Simulation summary

At the DFT-PBEsol level, KO3 (P21) (remark: doubtful: differences from other cells or methods may come from unequal k-meshes, smearings or other settings; without LO-TO splitting) shows a highest optical phonon frequency at Γ of 1068 cm-1.
At the DFT-PBEsol level, KSeO2F (P21/m) (+0.8% uniaxial strain along [100]) (remark: without LO-TO splitting) shows a highest optical phonon frequency at Γ of 880 cm-1.
According to DFT-r2SCAN, Mg2CdHgSe4 (magnesium cadmium mercury selenide) (Pm) ((100)-plane biaxial strain: +1.5%) (remark: without LO-TO splitting) has a highest optical phonon frequency at Γ of 288 cm-1.
At the DFT-PBEsol level, the Ta-Ir-Cu compound TaIr2Cu (I4/mmm) ((001)-plane biaxial strain: +0.8%) (remark: without LO-TO splitting) shows a highest optical phonon frequency at Γ of 205 cm-1.